r2SCAN+rVV10 gives α-Hg (space group R-3m) a calculated band-gap energy of 0.00 eV. In experiments on it, the band gap is 0 eV (solid, a metal, no gap).
HSE predicts that orthorhombic TiSnO₄ (space group Cmmm) has a calculated band-gap energy of 3.40 eV.
HSE predicts that thortveitite-type Ca₂As₂O₇ has a calculated band-gap energy of 5.75 eV.
HSE gives rhombohedral ZnGeF₆ (space group R-3) a calculated band-gap energy of 7.27 eV.